Simulation summary

Calculations on aqueous [Pt(C3H3O4)(H2O)3]⁺ (square planar, singlet, ligand bound by 1 carboxyl O, protonated at carboxyl O; ligand, in any protonation state: malonate) with ωB97M-V/SMD//B3LYP-D4 with no outer waters yield an IAO partial charge of Pt of 0.94 e, a q_IAO(mal) of -0.54 e, a mean IAO fragment charge per aquo ligand of 0.20 e and an IAO partial charge of the most positively charged hydrogen atom of 0.456 e.
Calculations on aqueous [Pt(NH2OH)(OH)(H2O)2]⁺ (square planar, singlet, ligand bound by 1 amine N, protonated at O on N; ligand, in any protonation state: hydroxylamine) with ωB97M-V/SMD//B3LYP-D4 with no outer waters yield an IAO partial charge of Pt of 0.85 e, an IAO-derived net charge of bound NH₂OH of 0.25 e, a mean IAO fragment charge per aquo ligand of 0.20 e, an IAO fragment charge of the hydroxido ligand of -0.50 e and an IAO partial charge of the most positively charged hydrogen atom of 0.451 e.
With ωB97M-V/SMD//B3LYP-D4 with no outer waters, we obtain for [Pt(C₂H₈N₂)(OH)₄] in water (octahedral, singlet, ligand bound by 2 amine N; ligand, in any protonation state: ethylenediamine) an IAO partial charge of Pt of 1.66 e, an intrinsic atomic orbital charge on the ethylenediamine ligand of 0.68 e, a mean IAO charge of the hydroxo ligands of -0.58 e and an IAO partial charge of the most positively charged hydrogen atom of 0.376 e.